SOGGA predicts that the (10-10) facet of calcium palladium germanide (Ca2Pd6Ge3) in #189 (18.9 Å film) has a computed band gap of 0.0 eV.
EAM (force field) gives Fe2CoNiPt2 intermetallic in #38 a volume of 12 Å³/atom.
DFT (PBEsol) gives Mg2Sc2Co in I4/mmm a magnetic moment of 0.1 μB/atom.
r2SCAN meta-GGA predicts that molybdenum cobalt nickel silicide (Mo2CoNiSi2) in #160 has a lattice constant a of 3.872 Å and a lattice constant c of 19.53 Å.
r2SCAN meta-GGA predicts that the (001) facet of yttrium iron fluoride (YFeF6) in #225 (8.2 Å film) has an electron affinity of 6.0 eV.
DFT (PBEsol) gives Fe substituting for V in D022 VAl3 in I4/mmm (11.1% Fe) a density of states within about 0.4 eV of the Fermi level of 0.338 states/eV per atom, a spin polarisation near the Fermi level of -4.14 %, a net spin moment of the cell of 2 μB and a largest spin moment on one atom of 1.652 μB.
HSE06 hybrid DFT gives barium indium phosphide (BaInP) in #62 (remark: doubtful: it includes the strain energy of another functional's geometry) a formation energy of -0.9 eV/atom.
DFT (PBEsol) gives a neutral Cr interstitial in K2NaCrH6 in Fm-3m (30-atom cell, from the pure elements) (remark: doubtful: the cell, or its vacuum, may be too small for this result) a formation energy of 3.8 eV.
r²SCAN+D3(BJ) predicts that neutral antisite Al on the Sb sublattice (site 4 of 4) in indium aluminum antimonide (In7AlSb8) in #38 (32-atom cell, from the pure elements) has a formation energy of 2.1 eV.
DFT (PBEsol) predicts that the (110) facet of iridium palladium silicide (IrPdSi2) in #26 (9.0 Å film) has a work function of 4.6 eV.
r2SCAN meta-GGA predicts that the (100) facet of silver mercury aluminum sulfide (AgHg2AlS4) in #121 (11.5 Å film) has an ionization potential of 6.6 eV.
optB86b-vdW gives a Ga substitutional on Al in CrCuAl intermetallic in #129 (1 in 8) a density of states within about 0.4 eV of the Fermi level of 0.464 states/eV per atom.
HSEsol gives the (100) facet of In2GaP2As in #119 (4.1 Å film) (remark: doubtful: it includes the strain energy of another functional's geometry) a surface energy of 0.6 J/m2.
HSE06 hybrid DFT predicts that a thin (0001)-oriented layer of Ag4Cu intermetallic (about 11 Å thick ({111} on the underlying cubic axes), with Li for the outermost Ag) has a computed band gap of 0.0 eV.
HSE06 hybrid DFT gives silver tin antimonide (AgSn2Sb) in #166 (remark: doubtful: it includes the strain energy of another functional's geometry) a formation energy of 0.1 eV/atom.
HSE06 hybrid DFT predicts that a neutral O-site vacancy (next to 1 Si and 2 Sn) in HfSn2SiO8 in #71 (24-atom cell) has a computed widest gap near the Fermi level of 2.357 eV and a computed gap between filled and empty levels of 2.357 eV.
DFT (PBEsol) predicts that the (001) facet of Bi2SSe2 in #62 (17.3 Å film) has an electron affinity of 4.4 eV.
HSE06 hybrid DFT gives the (11-20) surface of ScTlGeCl6 in P312 (6.7 Å film) a surface energy of 0.1 J/m2.
r²SCAN+D3(BJ) predicts that a sheet of HfTiPt2Se8 in C2 (1 layer) (remark: doubtful: it includes the strain energy of another functional's geometry) has a formation energy of -0.8 eV/atom.
HSE12s gives a (100) film of MgLa2P2 (about 12 Å thick (on the ordered crystal's own axes), with Y for the outermost La) a density of states within about 0.2 eV of the Fermi level of 0.450 states/eV per atom.
r²SCAN+D3(BJ) gives beryllium cadmium zinc telluride (BeCd2Zn5Te8) in #160 a computed widest gap near the Fermi level of 1.546 eV and a computed gap between filled and empty levels of 1.546 eV.
r2SCAN meta-GGA predicts that Ti substituting for Ta (site 1 of 2) in Ta2MoAlN2 in P21/m (1 in 8) has a lattice constant a of 5.954 Å, a lattice constant b of 3.087 Å, a lattice constant c of 7.928 Å, a mean distance from the doped site to its 5 nearest neighbours of 2.186 Å and a change in volume per atom of -0.788 %.
v2-sregTM predicts that a thin (110)-oriented layer of Sr2MgZn intermetallic (about 8 Å thick, with Tl for the outermost Mg) has a work function of 3.0 eV.
r2SCAN meta-GGA predicts that a Ta substitutional on Zr in zirconium gallium antimonide (Zr2GaSb3) in #115 (1 in 8) has a density of states within about 0.4 eV of the Fermi level of 0.335 states/eV per atom.